Simulation summary

bare Mo(110) surface relative to amorphous SiO2 with 4.1 OH nm⁻², initial uptake of MoOF4 after the inhibitor (dimethylamino)trimethylsilane (100 Pa; a layer with a one-molecule gap in each cell wherever it stays), precursor partial pressure 10 Pa by transition-state theory on rev-vdW-DF2//r2SCAN+rVV10 (no better than guessing on published processes) (remark: this method missed its lab check on sticking probabilities; first steps on ideal surfaces, not a film's selectivity; one patch of a glass that a learned potential made; the slab has a lower form; this approach missed its lab check on selectivity; uptake on Mo(110) may be too high) → log10 of the relative uptake rate on Mo(110) versus SiO2 at 250 °C 7.2